1. diamond cubic silicon, pair made of a substitutional B impurity and the Fe interstitial (B(Si)–Feᵢ), charge 0, spin 3/2, about C3v symmetry, nucleus: Si with 4 Si at 2.35 to 2.36 Å, 4.54 Å from the atom with the most spin, mean of 3 alike: HSE06 (remark: the isotropic part lacks core polarization) ²⁹Si isotropic hf coupling (A_xx + A_yy + A_zz)/3 -2.49 MHz, ²⁹Si anisotropic hyperfine parameter b (with A∥ = a + 2b) -0.30 MHz